## HfZrO<sub>4</sub> [Pc], S<sub>O</sub>, at an O site coordinated by 2 Hf and 2 Zr (mean distance 2.19 Å), magnetic moment 0 μB in charge state +6 and 1 μB in charge state +5
HISS results
remark: it has rearranged away from the named sites; one charge is never the lowest (negative U); an unsure charge correction; a lower structure may be missing; the host also self-traps holes; such values missed their lab check
vertical transition energy for radiative hole capture, initial charge state +5: 0.80 eV
vertical photoionisation energy for hole release from charge state +6: 5.36 eV

## reactant-side complex (gas-phase silylation, CuI + SiH<sub>2</sub>Cl<sub>2</sub> → Cu(SiHCl<sub>2</sub>) + HI), singlet spin state
PBE0-D3(BJ)//ωB97X-D3(BJ) results
remark: not checked against measurements
H<sub>rel</sub> (298 K, separated reactants as zero): -78.0 kJ mol⁻¹

## amorphous phase of In-Ga-Zn-O with 1:3:2 cation stoichiometry, O atom (bonded to 1 Ga and 3 Zn; 3.45 Å from the defect) at an O vacancy (charge +2; the missing O was bonded to 2 Ga and 1 Zn; nearest metals Ga at 2.0 Å, Zn at 2.2 Å, Ga at 2.2 Å, Ga at 2.9 Å and Ga at 2.9 Å)
DFT-r2SCAN results
remark: not checked against measurements; a learned potential made the glass; without the cell's charged background, about 0.2 eV higher per unit of positive charge; with the core hole its sign may differ
initial-state chemical shift of the O 1s binding energy from its mean in the defect-free film: -0.16 eV
change in the atom's initial-state O 1s binding energy on introducing the defect: 0.20 eV

## rutile GeO2 [P42/mnm], Cr on Ge's site, in its lowest form at each charge
DFT-r2SCAN results
remark: not checked against measurements
relaxation volume ΔV<sub>rel</sub> of the 0 charge state: 0.4 Å3